* SrRu2SiP (space group #107), (100) surface plane, 4.1 Å thick: BEEF-vdW work function 4.17 eV
* Pd4Ni intermetallic, (001)-cut slab, around 9 Å thick, {100} surface in the parent cubic setting, substitutional Pt on the outermost Pd sites: DFT-PBEsol mean distance to the nearest neighbour 2.626 Å, height between the outermost atoms 7.348 Å, distance from a replaced site to the nearest atom of the rest of the film 2.752 Å
* Ca2Pd5PtAl4 intermetallic (space group #65): HSEsol (remark: doubtful: the cell and its end members may not have kept one structure) energy of mixing from CaPt3Al2 and CaPd3Al2 in the P6/mmm structure -5.218 meV/atom
* Y4Al2O (space group I4/mmm), (100) surface, 9.1 Å film: DFT-r2SCAN surface energy 1.17 J/m2
* La6AuAg2 intermetallic (space group #164), (10-10) surface plane, 9.4 Å thick: DFT-PBEsol mean distance to the nearest neighbour 3.095 Å, distance between the film's outermost nuclei 8.409 Å, shortest distance between two atoms 3.014 Å
* cadmium sulfide (CdS) (space group #160), (11-20) surface plane, 8.2 Å thick: GAM (remark: doubtful: it includes the strain energy of another functional's geometry) surface energy 0.37 J/m2
* barium palladium chloride (BaPdCl4) (space group #60), Sb at the Pd position, 1 in every 4 substituted: MS-PBEl net spin moment of the cell 1.002 μB, largest spin moment on one atom 0.656 μB
* AlB2N3, sheet: DFT-r2SCAN ionization energy 5.65 eV
* tin germanide (SnGe) (space group #2), neutral Ge vacancy (site 2 of 3), 24-atom simulation cell: DFT-HSE06 density of states within about 0.4 eV of the Fermi level 0.150 states/eV per atom
* Sc5SnSe4 (space group I4/m): HSE12 density of states within about 0.4 eV of the Fermi level 0.363 states/eV per atom
* YRhAu2 (space group P4/mmm), neutral Y vacancy, 32-atom cell, from the pure elements: DFT-PBEsol formation energy 4.16 eV
* gadolinium tantalum oxide (Gd3TaO7) (space group #20): DFT-r2SCAN largest spin moment on one atom 6.931 μB